Simulation summary

substrate-free HfO2 film with a thickness of 7 cation layers, cut parallel to the (001) plane of the polar Pca21 crystal, polar c axis, bare surfaces, positive and negative faces defined by the polarization before relaxation by r²SCAN+rVV10 (remark: not checked against measurements; the film left that phase as it relaxed, and what it became depends on the search) => average M–O_2c bond length on the negative polar face 2.01 Å, average net Bader charge of O with 2 cation neighbors at the P− surface -1.27 e, average M–O_3c bond length on the negative polar face 2.08 Å, average net Bader charge of O with 3 cation neighbors at the P− surface -1.31 e
substrate-free ZrO2 film with a thickness of 6 cation layers, cut parallel to the (100) plane of the polar Pca21 crystal, polar c axis, coverage of 4 H2O per 26 Å² on each face by r²SCAN+rVV10 (remark: not checked against measurements; some molecules are loosely bound and turn easily; sensitive to the arrangement of H) => ⟨M–O⟩ bond length of 2-coordinated O at the higher-vacuum-level termination 2.03 Å, average Bader charge of O bonded to 2 cations at the surface with the higher vacuum level -1.27 e, ⟨M–O⟩ bond length of 3-coordinated O at the higher-vacuum-level termination 2.14 Å, average Bader charge of O bonded to 3 cations at the surface with the higher vacuum level -1.34 e, average bond length of OH bonded to 2 cations on the surface with the higher vacuum level 2.20 Å, avg. Bader charge of 2-fold cation-coordinated OH on the slab face with higher E_vac -0.70 e